First-principles data

## K2HfCl8 (No. 12)
HSE06 results
theoretical smallest direct gap: 4.40 eV
theoretical electronic band gap Eg with SOC included: 4.40 eV
theoretical minimum vertical band gap in the presence of SOC: 4.40 eV

## Cs2PbCrBr6 (No. 139)
HSE06 results
theoretical smallest direct gap: 1.39 eV

## BaAg2PbF8 (No. 82)
HSE06 results
theoretical smallest direct gap: 1.99 eV
theoretical electronic band gap Eg with SOC included: 1.95 eV
theoretical minimum vertical band gap in the presence of SOC: 1.95 eV

## Cs2RbPtO2 (No. 58)
HSE06 results
theoretical smallest direct gap: 1.68 eV

## FeSb(P2O7)2 (No. 33)
r2SCAN+U results
theoretical smallest direct gap: 3.06 eV
theoretical electronic band gap Eg with SOC included: 3.03 eV

## MnInTiSe3 (No. 11)
HSE06 results
theoretical smallest direct gap: 1.38 eV

## Bi3AsO7 (No. 2)
HSE06 results
theoretical smallest direct gap: 3.55 eV
theoretical electronic band gap Eg with SOC included: 3.15 eV
theoretical minimum vertical band gap in the presence of SOC: 3.26 eV

## Cs2YbMgBi2 (P-4m2)
HSE06 results
theoretical smallest direct gap: 1.22 eV
theoretical electronic band gap Eg with SOC included: 0.72 eV
theoretical minimum vertical band gap in the presence of SOC: 0.75 eV

## NaCdSbS3 (C2/c)
r2SCAN results
theoretical smallest direct gap: 2.17 eV
theoretical electronic band gap Eg with SOC included: 1.92 eV

## Fr2Tl3F5 (C2/m)
HSE06 results
theoretical smallest direct gap: 3.69 eV
theoretical electronic band gap Eg with SOC included: 3.53 eV
theoretical minimum vertical band gap in the presence of SOC: 3.53 eV

## Cs2Hg2NiBr8 (P-1)
HSE06 results
theoretical smallest direct gap: 2.71 eV
theoretical electronic band gap Eg with SOC included: 2.69 eV

## MgAlNpO6 (No. 163)
HSE06 results
theoretical smallest direct gap: 2.64 eV
theoretical electronic band gap Eg with SOC included: 2.39 eV
theoretical minimum vertical band gap in the presence of SOC: 2.39 eV